First-principles data

Substitutional silver on the gallium site (Ag_Ga) in IGZO in P2/m, #10 (Ga and Zn ordered in rows, charge -1, spin 1/2, about Cs symmetry, nucleus: In with 6 O at 2.16 to 2.23 Å, 3.68 Å from the atom with the most spin) was studied in DD-PBE0 on HSE06 geometries, where its indium-115 quadrupole coupling constant eQV_zz/h equals 190 MHz and its site spin magnetisation (Voronoi-cell integration) equals 0.000 electrons.